Calculated properties

With r²SCAN, we obtain for Cd4Pd13Pr6 in Im-3m a L* (CIELAB colour) of 78, a CIE a* of 0.00, a CIELAB yellow-blue coordinate b* of 1 and a chroma (C*_ab) of 1.

Calculations on C24H16CuF6O4 in P-1 with HSE yield a largest unsigned sphere-projected magnetic moment among copper sites of 0.74 μ_B.

Calculations on NaSe8Ti5 in C2/m with r²SCAN yield a bare plasma frequency ω_pl of 1.33 eV, a square root of the mean-square Fermi velocity of 2.23 ×10⁵ m/s, a ρ_0 × λ of 68.2 ×10⁻¹⁶ Ω m², a ħω_p,min of 0.65 eV, a highest plasma frequency ω_p in any direction of 2.07 eV and a ρλ along the most favorable axis of 30.3 ×10⁻¹⁶ Ω m².

Calculations on RhRuV2 in Amm2 with r²SCAN yield a density of electronic states at ε_F of 0.61 per eV per atom.

With r2SCAN+rVV10, we obtain for Cl6H2Pt in C2/c an electron density-of-states effective mass of 14 m_e, a CB effective density of states at 300 K of 1.3e+21 cm⁻³, an energy of the next conduction band above the lowest one of 0.00 eV, an effective hole mass of 12 m_e, a m*_DOS,h of 15 m_e and an effective density of states at the valence band edge at 300 K of 1.4e+21 cm⁻³.

With r²SCAN, we obtain for Ca4CuNi in C2/c an abs(C_Q) for Cu of 9.28 MHz and a highest nuclear quadrupole resonance frequency of copper of 4.65 MHz.

Calculations on YScRuSi2 in I-4m2 with r²SCAN yield a 4d-projected local density of states at the Fermi level per eV per yttrium atom of 0.46, a 3d-projected local density of states at the Fermi level per eV per scandium atom of 0.29, a 4d-projected local density of states at the Fermi level per eV per ruthenium atom of 0.63 and a 3p-projected local density of states at the Fermi level per eV per silicon atom of 0.20.

With r²SCAN, we obtain for CaO4SrTi in I4mm a Bader volume averaged over Sr sites of 15.9 Å3, a Bader volume averaged over Ca sites of 12.5 Å3, a Bader volume averaged over Ti sites of 6.5 Å3 and a Bader volume averaged over O sites of 14.0 Å3.

Calculations on Al4CaNi2 in Pnma with r²SCAN yield a Bader volume averaged over Ca sites of 12.4 Å3, a Bader volume averaged over Ni sites of 26.1 Å3 and a Bader volume averaged over Al sites of 11.5 Å3.

With r²SCAN, we obtain for AlAuGaTi in Pmmm a L* (CIELAB colour) of 74, a CIE a* of 0.00, a CIELAB yellow-blue coordinate b* of 1 and a chroma (C*_ab) of 1.

Calculations on Cl3CsEu in Pm-3m with r2SCAN+rVV10 yield a Cl 3p orbital occupancy per atom of 5.5 and an occupied Cl 3p band center relative to the valence band maximum of -5.50 eV.

With r²SCAN, we obtain for BaPdAg in C2/m a 5d-projected local density of states at the Fermi level per eV per barium atom of 0.52, a 4d-projected local density of states at the Fermi level per eV per palladium atom of 0.20 and a 4d-projected local density of states at the Fermi level per eV per silver atom of 0.042.

Calculations on In5IBr4 in C2/m with r2SCAN+rVV10 yield a shortest In–Br bond length of 2.98 Å and a shortest In–I bond length of 3.32 Å.

Calculations on NiIrSi2 in Pmc21 with r²SCAN yield an elastic stiffness C44 of 136 GPa, an elastic stiffness C55 of 122 GPa and an elastic stiffness C66 of 123 GPa.

With r²SCAN, we obtain for Mn3AuN in Pm-3m a L* (CIELAB colour) of 73, a CIE a* of 3, a CIELAB yellow-blue coordinate b* of 3 and a chroma (C*_ab) of 4.

With r²SCAN, we obtain for NiTi2Zn3 in P6/mmm a density of electronic states at ε_F of 0.60 per eV per atom.

Calculations on AsLa4NSe2 in P2/m with r2SCAN+rVV10 yield a bulk modulus K of 82 GPa.

Calculations on Sc3Cu2Ga9 in Immm with r²SCAN yield a bare plasma frequency ω_pl of 3.76 eV, a square root of the mean-square Fermi velocity of 4.82 ×10⁵ m/s, a ρ_0 × λ of 18.3 ×10⁻¹⁶ Ω m², a ħω_p,min of 3.23 eV, a highest plasma frequency ω_p in any direction of 4.05 eV and a ρλ along the most favorable axis of 16.4 ×10⁻¹⁶ Ω m².

Calculations on BaP2S6 in C2/c with r2SCAN+rVV10 yield a conduction-band effective mass 8° off the bc-plane normal of 0.83 m_e, an electron effective mass at 8° from the c axis of 1.0 m_e and an electron effective mass along the b axis of 9.3 m_e.

Calculations on K8PoSb2 in Immm with r2SCAN+rVV10 yield a Bader volume averaged over K sites of 25.7 Å3, a Bader volume averaged over Sb sites of 75.2 Å3 and a Bader volume averaged over Po sites of 76.8 Å3.

With r²SCAN, we obtain for CuTa in Pmmn a ħω_p (intraband, unscreened) of 4.37 eV, an unscreened plasma energy (minimum over polarisation directions) of 3.39 eV, a lowest plasmon frequency of 18.51 eV, a percentage of solar radiation absorbed by an opaque slab of 44 %, a daylight transmittance of a 10 nm film of 18 % and a width of the energy range where the principal components of Re ε differ in sign of 0.00 eV.

With HSE, we obtain for CKN3O2 in P21/c a calculated smallest direct band-gap energy E_g,dir of 4.72 eV and a calculated E_g^SOC of 4.72 eV.

Calculations on DyLiO2 in Pnma with r²SCAN yield a mean net atomic charge of Li from Bader analysis of 0.88 e, a mean net atomic charge of Dy from Bader analysis of 2.14 e and a mean net atomic charge of O from Bader analysis of -1.51 e.

With r²SCAN, we obtain for Ba2LaMg9 in R-3m a bare plasma frequency ω_pl of 3.06 eV, a square root of the mean-square Fermi velocity of 3.58 ×10⁵ m/s, a ρ_0 × λ of 20.3 ×10⁻¹⁶ Ω m², a ħω_p,min of 2.92 eV, a highest plasma frequency ω_p in any direction of 3.12 eV and a ρλ along the most favorable axis of 19.3 ×10⁻¹⁶ Ω m².

With r²SCAN, we obtain for Ir6MnSc5 in Immm a bulk modulus K of 183 GPa.

Calculations on AuPt2Sc4 in R-3m with r²SCAN yield a R(450 nm) of 25 %, a R(550 nm) of 44 %, a R(633 nm) of 57 % and a R(650 nm) of 58 %.

With r²SCAN, we obtain for GaNTi6 in R-3 a 3d-projected local density of states at the Fermi level per eV per titanium atom of 0.87, a 4s-projected local density of states at the Fermi level per eV per gallium atom of 0.004, a 4p-projected local density of states at the Fermi level per eV per gallium atom of 0.11 and a 2p-projected local density of states at the Fermi level per eV per nitrogen atom of 0.079.

Calculations on S4Te2Zr3 in P3m1 with r2SCAN+rVV10 yield a shortest Zr–S bond length of 2.54 Å and a shortest Zr–Te bond length of 2.90 Å.

With r²SCAN, we obtain for lawsonite (CaAl2Si2O7(OH)2·H2O) in Cmcm a ΔH_f of -2.56 eV/atom. In experiments on it, the formation enthalpy is -4858.5 kJ/mol for CaAl2Si2O8(H2O)2 (lawsonite).

With r²SCAN, we obtain for Al5La6Zn in Cmmm a bare plasma frequency ω_pl of 2.82 eV, a square root of the mean-square Fermi velocity of 3.98 ×10⁵ m/s, a ρ_0 × λ of 28.0 ×10⁻¹⁶ Ω m², a ħω_p,min of 2.63 eV, a highest plasma frequency ω_p in any direction of 2.99 eV and a ρλ along the most favorable axis of 27.2 ×10⁻¹⁶ Ω m².

With r2SCAN+U, we obtain for CrK3O8P2 in C2/m a calculated smallest direct band-gap energy E_g,dir of 3.45 eV.

With r2SCAN+rVV10, we obtain for Br4GeMg in R-3m an electron effective mass of 0.43 m_e.